Calculated properties

1. Hg$_{3}$MoN$_{4}$ (No. 31): DFT-LDA directionally averaged hole effective mass (harmonic mean) 1.204 m_0
2. Sc$_{4}$GaB$_{3}$O$_{12}$ (No. 2): r²SCAN (remark: doubtful) directionally averaged hole effective mass (harmonic mean) 2.399 m_0
3. Cs$_{3}$Au$_{2}$Cl$_{2}$Br$_{3}$ (No. 139): HSE directionally averaged hole effective mass (harmonic mean) 1.800 m_0
4. In$_{3}$AlSbAs$_{3}$ (No. 38): r²SCAN+rVV10 directionally averaged hole effective mass (harmonic mean) 0.083 m_0
5. AgCaAsS$_{4}$ (No. 82): r²SCAN directionally averaged hole effective mass (harmonic mean) 2.045 m_0
6. Ba2ZnAsSb (P21/m): r²SCAN directionally averaged hole effective mass (harmonic mean) 0.216 m_0
7. Sr4HfPbO8 (P2/m): MGGAC directionally averaged hole effective mass (harmonic mean) 2.638 m_0
8. Ga$_{3}$AlP$_{2}$Sb$_{2}$ (No. 35): MGGAC directionally averaged hole effective mass (harmonic mean) 0.232 m_0
9. B$_{2}$NP (No. 115): PBEsol+D3(BJ) directionally averaged hole effective mass (harmonic mean) 0.309 m_0
10. Cs$_{3}$PS$_{3}$ (No. 160): TM directionally averaged hole effective mass (harmonic mean) 2.125 m_0
11. NaKAuAs (No. 40): GGA-PBEsol directionally averaged hole effective mass (harmonic mean) 0.639 m_0, G$_{VRH}$ 7.49 GPa, Young's modulus E in the Hill approximation 20.52 GPa, Voigt-Reuss-Hill Poisson ratio ν$_{VRH}$ 0.370, aggregate compressional wave velocity V$_{P}$ 2.600 km/s
12. Cs$_{2}$KRbCa$_{4}$Sb$_{4}$ (No. 107): r²SCAN (remark: doubtful) directionally averaged hole effective mass (harmonic mean) 3.036 m_0